DFT results

At the HSE12s level, tetragonal Al2CoNi2Pt (1 1 0) [#99] (8.0 Å thick film) (remark: doubtful) shows a work function of 4.72 eV.
According to DFT (PBEsol), monoclinic S4V3 (0 1 0) [#12] (6.4 Å thick film) (remark: not the ground state) has a work function of 5.04 eV.
According to HSE12s, trigonal Cs2F6Tc (11-20) [#164] (12.4 Å thick film) has a work function of 4.93 eV.
At the MS1 level, tetragonal AuBaMg2Zn (1 0 0) [#107] (9.0 Å thick film) shows a work function of 3.10 eV.
At the HISS level, tetragonal Co4Ga3Ta (1 0 0) [#139] (10.2 Å thick film) (remark: doubtful) shows a work function of 4.52 eV.
According to DFT (PBEsol), hexagonal AgIn3Pt2Y3 (10-10) [#189] (13.3 Å thick film) has a work function of 3.54 eV.
At the BEEF-vdW level, trigonal CaSi4Sr (11-20) [#164] (5.9 Å thick film) shows a work function of 3.87 eV.
According to rMS-RPBEl, the (101) surface of CaY5Ru4 [P4/mmm] (10.0 Å film) has a work function of 3.11 eV.